Simulation summary

* ZrVO4 (C2/m): HSE06 hybrid DFT lattice parameter a 12.72 angstrom, lattice parameter b 3.859 angstrom, lattice constant c 6.665 angstrom, β (conventional cell) 107.2 degrees
* Mg<sub>3</sub>Sc<sub>4</sub>Rh(110) slab (P4/mmm, tetragonal), t<sub>film</sub> = 4.6 Å: r2SCAN meta-GGA (remark: doubtful) spin polarisation in the vicinity of the Fermi level 1.16 %
* Al2CO (I-42d), (110) surface, 9.4 Å film: HSEsol (remark: doubtful: it includes the strain energy of another functional's geometry) surface energy 2.11 J/m^2
* ordered Hf<sub>0.6</sub>Ti<sub>0.4</sub>N (I4/mmm, tetragonal), point defect Sn<sub>Hf</sub> (site 2 of 2), substituted fraction x = 1/15: r²SCAN+rVV10 (remark: doubtful: it includes the strain energy of another functional's geometry) ΔE<sub>sub</sub> 6.62 eV
* RhAsP (P21): HSE06 hybrid DFT calculated bandgap energy 0.87 eV
* simple cubic polonium(001) slab, t<sub>film</sub> = 9.9 Å: HSE06 hybrid DFT workfunction 4.32 eV
* NbV<sub>3</sub>Te<sub>8</sub> (R-3m, rhombohedral): rVV10 (remark: without LO-TO splitting) highest phonon wavenumber at q = 0 (without LO–TO splitting) 259 cm⁻¹
* Ti<sub>2</sub>IrGe<sub>2</sub>(100) slab (P4/mnc, tetragonal), t<sub>film</sub> = 12.8 Å: r2SCAN meta-GGA surface energy 1.56 J/m^2
* InGa<sub>4</sub>Te<sub>7</sub> (Pmn2<sub>1</sub>, orthorhombic), neutral point defect V<sub>Te</sub> (site 3 of 4), 24 atoms per supercell: GGA-PBEsol (remark: doubtful) cell spin magnetic moment 0.233 μ_B, highest spin magnetic moment among all atomic sites 0.052 μ_B
* In4Al3P3As4 (Cm), Hg substituting for Al (site 2 of 3), 1 in 9: DFT-LDA (remark: doubtful: it includes the strain energy of another functional's geometry) ΔE<sub>sub</sub> 1.76 eV
* TiPd<sub>7</sub>Cu<sub>4</sub> (P-3m1, trigonal): MACE-MPA-0 (machine-learned potential) enthalpy of formation -0.24 eV/atom
* Pb<sub>5</sub>S<sub>3</sub>SeTe(100) slab (Imm2, orthorhombic), t<sub>film</sub> = 8.5 Å: HSE06 hybrid DFT (remark: doubtful) calculated direct band gap 1.344 eV